Simulation summary

Within DFT-r2SCAN, Tl₂MnTe₃O₁₂ in #166 is found to have an electron effective mass for density of states calculations of 2.4 m_e, an electron effective density of states (Nc) at 300 K of 9.5e+19 cm⁻³, a separation between the lowest conduction band and the next one of the same spin of 0.52 eV, a hole mass of 4.7 m_e, a hole DOS effective mass of 7.8 m_e and a N_v at 300 K of 5.5e+20 cm⁻³. Within r2SCAN+rVV10, AgPtTe4 in C2/m is found to have a real part ε_1 of the complex permittivity for 633 nm light of -17 and an imaginary part of the dielectric function at 633 nm of 23. Within r2SCAN+rVV10, Tl₃PaPu₃S₈ in #166 is found to have a principal EFG component V_zz at the Tl site of -6.13 ×10²¹ V/m² and a Tl quadrupolar asymmetry parameter η_Q of 0.26. Within DFT-r2SCAN, CaFe₂SiC in #63 is found to have a resistivity–mean free path product along the worst axis of 59.1 ×10⁻¹⁶ Ω m².